Computed values

When Cl at a vacancy trap site in Ir (iridium) [Fm-3m] (nearest neighbors of Cl: 9 Ir) is calculated with r²SCAN (remark: not checked against measurements; the small cell strains the interstitial, raising its energy), the interstitial Cl–vacancy binding energy without zero-point correction (positive = attractive) is 5.51 eV and the interstitial Cl–vacancy binding energy including zero-point energy (positive = attractive) is 5.56 eV.
When Cl bound to the Al vacancy in TiAl<sub>3</sub> (titanium trialuminide) [I4/mmm] (most favorable of the nonequivalent Al sites, Cl surrounded by 4 Ti and 8 Al atoms) is calculated with PBEsol on rescaled r2SCAN geometries (remark: not checked against measurements), the interstitial Cl–vacancy binding energy without zero-point correction (positive = attractive) is 4.82 eV and the E<sub>b</sub>(Cl–vacancy) for interstitial Cl (positive = bound, incl. r²SCAN ZPE) is 4.84 eV.
We ran RPBE on rescaled r2SCAN geometries on Cl at a vacancy trap site in W (tungsten) [Im-3m] (nearest neighbors of Cl: 9 W) (remark: not checked against measurements) and found that its interstitial Cl–vacancy binding energy without zero-point correction (positive = attractive) is 7.00 eV and its E<sub>b</sub>(Cl–vacancy) for interstitial Cl (positive = bound, incl. r²SCAN ZPE) is 7.05 eV.
When Cl bound to the N vacancy in ZrN (zirconium mononitride) [Fm-3m] (chlorine with 6 Zr and 12 N in its coordination shell) is calculated with r²SCAN (remark: not checked against measurements; the small cell strains the interstitial, raising its energy), the interstitial Cl–vacancy binding energy without zero-point correction (positive = attractive) is 5.52 eV and the interstitial Cl–vacancy binding energy including zero-point energy (positive = attractive) is 5.52 eV.
We ran r2SCAN+rVV10 on rescaled r2SCAN geometries on Cl bound to the Al vacancy in AuAl<sub>2</sub> (purple gold) [Fm-3m] (chlorine with 4 Au and 6 Al in its coordination shell) (remark: not checked against measurements) and found that its interstitial Cl–vacancy binding energy without zero-point correction (positive = attractive) is 2.35 eV and its E<sub>b</sub>(Cl–vacancy) for interstitial Cl (positive = bound, incl. r²SCAN ZPE) is 2.35 eV.
When Cl bound to the Al vacancy in NiAl (nickel monoaluminide) [Pm-3m] (chlorine with 8 Ni and 5 Al in its coordination shell) is calculated with r2SCAN+rVV10 on rescaled r2SCAN geometries (remark: not checked against measurements; the small cell strains the interstitial, raising its energy; the lone vacancy reconstructs, with one Ni atom moved from its own site to a site of Al), the interstitial Cl–vacancy binding energy without zero-point correction (positive = attractive) is 4.04 eV and the E<sub>b</sub>(Cl–vacancy) for interstitial Cl (positive = bound, incl. r²SCAN ZPE) is 4.08 eV.
When Cl bound to the Co vacancy in CoAl (cobalt aluminide) [Pm-3m] (chlorine with 8 Al and 5 Co in its coordination shell) is calculated with RPBE on rescaled r2SCAN geometries (remark: not checked against measurements; run without spin, though r2SCAN would give the crystal moments; the small cell strains the interstitial, raising its energy), the interstitial Cl–vacancy binding energy without zero-point correction (positive = attractive) is 3.50 eV and the E<sub>b</sub>(Cl–vacancy) for interstitial Cl (positive = bound, incl. r²SCAN ZPE) is 3.54 eV.
When Cl bound to the N vacancy in TiN (titanium mononitride) [Fm-3m] (chlorine with 6 Ti and 12 N in its coordination shell) is calculated with r2SCAN+rVV10 on rescaled r2SCAN geometries (remark: not checked against measurements; the small cell strains the interstitial, raising its energy), the interstitial Cl–vacancy binding energy without zero-point correction (positive = attractive) is 7.15 eV and the E<sub>b</sub>(Cl–vacancy) for interstitial Cl (positive = bound, incl. r²SCAN ZPE) is 7.15 eV.
We ran PBEsol on rescaled r2SCAN geometries on Cl at a vacancy trap site in Pd (palladium) [Fm-3m] (nearest neighbors of Cl: 12 Pd) (remark: not checked against measurements; run without spin, though r2SCAN would give the crystal moments) and found that its interstitial Cl–vacancy binding energy without zero-point correction (positive = attractive) is 3.40 eV and its E<sub>b</sub>(Cl–vacancy) for interstitial Cl (positive = bound, incl. r²SCAN ZPE) is 3.44 eV.
When Cl bound to the Al vacancy in ScAl [Pm-3m] (chlorine with 1 Al and 4 Sc in its coordination shell) is calculated with PBEsol on rescaled r2SCAN geometries (remark: not checked against measurements), the interstitial Cl–vacancy binding energy without zero-point correction (positive = attractive) is 2.08 eV and the E<sub>b</sub>(Cl–vacancy) for interstitial Cl (positive = bound, incl. r²SCAN ZPE) is 2.09 eV.
When Cl bound to the Os vacancy in OsAl [Pm-3m] (chlorine with 8 Al and 5 Os in its coordination shell) is calculated with r2SCAN+rVV10 on rescaled r2SCAN geometries (remark: not checked against measurements), the interstitial Cl–vacancy binding energy without zero-point correction (positive = attractive) is 4.56 eV and the E<sub>b</sub>(Cl–vacancy) for interstitial Cl (positive = bound, incl. r²SCAN ZPE) is 4.60 eV.
When Cl bound to the Ru vacancy in Ru<sub>2</sub>Al<sub>3</sub> [I4/mmm] (Cl coordinated by 4 Ru and 5 Al, one Al displaced from its lattice site onto the Ru sublattice) is calculated with RPBE on rescaled r2SCAN geometries (remark: not checked against measurements), the interstitial Cl–vacancy binding energy without zero-point correction (positive = attractive) is 2.76 eV and the E<sub>b</sub>(Cl–vacancy) for interstitial Cl (positive = bound, incl. r²SCAN ZPE) is 2.78 eV.
We ran r2SCAN+rVV10 on rescaled r2SCAN geometries on Cl at a vacancy trap site in Rh (metallic rhodium) [Fm-3m] (nearest neighbors of Cl: 12 Rh) (remark: not checked against measurements; the small cell strains the interstitial, raising its energy) and found that its interstitial Cl–vacancy binding energy without zero-point correction (positive = attractive) is 4.62 eV and its E<sub>b</sub>(Cl–vacancy) for interstitial Cl (positive = bound, incl. r²SCAN ZPE) is 4.67 eV.
We ran r²SCAN on Cl at a vacancy trap site in Mo (molybdenum) [Im-3m] (nearest neighbors of Cl: 9 Mo) (remark: not checked against measurements) and found that its interstitial Cl–vacancy binding energy without zero-point correction (positive = attractive) is 6.08 eV and its interstitial Cl–vacancy binding energy including zero-point energy (positive = attractive) is 6.12 eV.
We ran r²SCAN on Cl bound to the Al vacancy in IrAl [Pm-3m] (chlorine with 8 Ir and 6 Al in its coordination shell) (remark: not checked against measurements; the real crystal is probably full of vacancies, unlike this ideal one; the small cell strains the interstitial, raising its energy) and found that its interstitial Cl–vacancy binding energy without zero-point correction (positive = attractive) is 4.02 eV and its interstitial Cl–vacancy binding energy including zero-point energy (positive = attractive) is 4.06 eV.
We ran PBEsol on rescaled r2SCAN geometries on Cl bound to the Ti vacancy in TiSi<sub>2</sub> (titanium disilicide) [Fddd] (Cl coordinated by 4 Ti and 6 Si, one Si displaced from its lattice site onto the Ti sublattice) (remark: not checked against measurements) and found that its interstitial Cl–vacancy binding energy without zero-point correction (positive = attractive) is 3.04 eV and its E<sub>b</sub>(Cl–vacancy) for interstitial Cl (positive = bound, incl. r²SCAN ZPE) is 3.04 eV.
When Cl trapped at a vacancy in Pt [Fm-3m] (Cl next to 9 Pt) is calculated with PBEsol on rescaled r2SCAN geometries (remark: not checked against measurements; run without spin, though r2SCAN would give the crystal moments; the small cell strains the interstitial, raising its energy), the interstitial Cl–vacancy binding energy without zero-point correction (positive = attractive) is 3.68 eV and the E<sub>b</sub>(Cl–vacancy) for interstitial Cl (positive = bound, incl. r²SCAN ZPE) is 3.72 eV.